ordered Ta₁.₅Nb₀.₅Ru (#38) by PBEsol => mean density of states in a window of roughly ±0.4 eV centred on E_F 0.816 states/eV per atom, G_H 72.93 GPa, VRH-averaged elastic modulus E 199.3 GPa, largest normal-mode wavenumber at the simulation cell's Brillouin-zone center 231.1 cm-1, ΔE_mix vs. I4/mmm Ta₂Ru and I4/mmm Nb₂Ru -1.889 meV/atom, ν (Hill average) 0.366
IrRhPt₁₀ (#139), +3% biaxial strain parallel to (001), zero out-of-plane strain by r2SCAN+rVV10+SOC => mean density of states in a window of roughly ±0.4 eV centred on E_F 1.438 states/eV per atom
Mo₆IrPt (#200) by HSE06 => mean density of states in a window of roughly ±0.4 eV centred on E_F 0.800 states/eV per atom
Ti₂Co₃NiAl₆ (#107), external pressure of 6 GPa by optB86b-vdW => mean density of states in a window of roughly ±0.4 eV centred on E_F 0.614 states/eV per atom
NiIn₂ (#225) by PBEsol (remark: doubtful) => mean density of states in a window of roughly ±0.4 eV centred on E_F 0.406 states/eV per atom
Co₃Al₂Ga (#164) by rSCAN => mean density of states in a window of roughly ±0.4 eV centred on E_F 0.503 states/eV per atom
In₄PN₂Sb (#6) by HSE12s => mean density of states in a window of roughly ±0.4 eV centred on E_F 0.114 states/eV per atom, ΔE_mix vs. Pmm2 In₄N₃Sb and Pmm2 In₄P₃Sb 34.97 meV/atom
Fe₉Al₂Zn (#164) by r2SCAN+rVV10 => mean density of states in a window of roughly ±0.4 eV centred on E_F 0.505 states/eV per atom, electron spin polarization in an energy window around E_F -57.94 %, largest local magnetic moment (spin contribution) 2.635 μB, ΔE_mix vs. Pm-3m Fe₃Zn and Pm-3m Fe₃Al -2.266 meV/atom
Ti₂O₃ (#12) by MS-PBEl (remark: doubtful: the cells may be in different spin or electronic states, so their differences needn't come from the stated change) => mean density of states in a window of roughly ±0.4 eV centred on E_F 0.458 states/eV per atom
Sc₂HfInC (#123) by LDA => mean density of states in a window of roughly ±0.4 eV centred on E_F 0.422 states/eV per atom
Nb3Sn2S5Se5 (P3m1) by SOGGA => mean density of states in a window of roughly ±0.4 eV centred on E_F 0.402 states/eV per atom
ordered GeS₀.₅Se₁.₅ (#31) by PBEsol => mean density of states in a window of roughly ±0.4 eV centred on E_F 0.346 states/eV per atom
Au₆LiAg (#65) by AM05 => mean density of states in a window of roughly ±0.4 eV centred on E_F 0.277 states/eV per atom
ordered Sn₀.₄₃₇₅Si₀.₅₆₂₅ (#160) by PBEsol => mean density of states in a window of roughly ±0.4 eV centred on E_F 0.173 states/eV per atom, G_H 30.41 GPa, VRH-averaged elastic modulus E 78.25 GPa, elastic stiffness constant C11 100.0 GPa, elastic stiffness constant C12 44.02 GPa, elastic stiffness constant C13 33.69 GPa
Sn2Se3 (C2/m) by HSE12s => mean density of states in a window of roughly ±0.4 eV centred on E_F 0.342 states/eV per atom
InAl₂N₂P (#8) by MS1 => mean density of states in a window of roughly ±0.4 eV centred on E_F 0.057 states/eV per atom
LaLuScCu₃ (#139) by N12 => mean density of states in a window of roughly ±0.4 eV centred on E_F 0.864 states/eV per atom
Cd₃SnSe₄ (#221) by LAK => mean density of states in a window of roughly ±0.4 eV centred on E_F 0.138 states/eV per atom
ordered ScHf₀.₅Zr₀.₅Ti₂Sb₂ (#38) by r2SCAN => mean density of states in a window of roughly ±0.4 eV centred on E_F 0.791 states/eV per atom, largest normal-mode wavenumber at the simulation cell's Brillouin-zone center 291.1 cm-1, ΔE_mix vs. I4mm ScHfTi₂Sb₂ and I4mm ScZrTi₂Sb₂ 0.134 meV/atom
L11 PdAg (#166) by HISS => mean density of states in a window of roughly ±0.4 eV centred on E_F 0.191 states/eV per atom, largest normal-mode wavenumber at the simulation cell's Brillouin-zone center 180.2 cm-1
Cd₂RuZn₃ (#166) by r2SCAN => mean density of states in a window of roughly ±0.4 eV centred on E_F 0.364 states/eV per atom, largest normal-mode wavenumber at the simulation cell's Brillouin-zone center 292.8 cm-1
FeB₂ (#59) by r2SCAN+SOC => mean density of states in a window of roughly ±0.4 eV centred on E_F 0.322 states/eV per atom
ordered MoS₁.₇₅Te₀.₂₅ (#160) by optB88-vdW => mean density of states in a window of roughly ±0.4 eV centred on E_F 0.595 states/eV per atom
BaCaIrAgN (#74) by LAK => mean density of states in a window of roughly ±0.4 eV centred on E_F 0.368 states/eV per atom
diamond cubic Sn by PBEsol => mean density of states in a window of roughly ±0.4 eV centred on E_F 0.091 states/eV per atom, G_H 21.97 GPa, VRH-averaged elastic modulus E 56.10 GPa, elastic stiffness constant C11 62.57 GPa, elastic stiffness constant C12 31.55 GPa, elastic stiffness constant C44 27.74 GPa; vs experiment: C11 = 69.1 GPa (α (diamond cubic)), C12 = 29 GPa (diamond), C44 = 36.2 GPa (semiconducting form); Sn (I41/amd): shear modulus = 18.4 GPa (cast); Sn (β (tetragonal), I41/amd): Young's modulus = 44 GPa
ordered ZrTe₀.₇₅Se₁.₂₅ (#8) by LDA => mean density of states in a window of roughly ±0.4 eV centred on E_F 0.233 states/eV per atom
ordered Ba₁.₅Sr₀.₅Zn₀.₅Cd₀.₅ (#38) by r2SCAN+SOC => mean density of states in a window of roughly ±0.4 eV centred on E_F 0.925 states/eV per atom, ΔE_mix vs. Cmmm Ba₄ZnCd and Cmmm Sr₄ZnCd 2.042 meV/atom
Ba₂PtI (#11) by WC => mean density of states in a window of roughly ±0.4 eV centred on E_F 0.500 states/eV per atom
Ta₂Mo₃Ni (#166) by HSE06 => mean density of states in a window of roughly ±0.4 eV centred on E_F 0.885 states/eV per atom
WMo₂Ru₂ (#42) by SOGGA11 => mean density of states in a window of roughly ±0.4 eV centred on E_F 0.898 states/eV per atom
ordered SrMgPdSn₁.₅Ge₀.₅ (#5) by PBEsol => mean density of states in a window of roughly ±0.4 eV centred on E_F 0.413 states/eV per atom, G_H 24.86 GPa, VRH-averaged elastic modulus E 65.62 GPa, largest normal-mode wavenumber at the simulation cell's Brillouin-zone center 293.3 cm-1, ΔE_mix vs. I-4m2 SrMgPdGe₂ and I-4m2 SrMgPdSn₂ -1.552 meV/atom, ν (Hill average) 0.320
LiMgAu2 (Cmmm) by SCAN => mean density of states in a window of roughly ±0.4 eV centred on E_F 0.256 states/eV per atom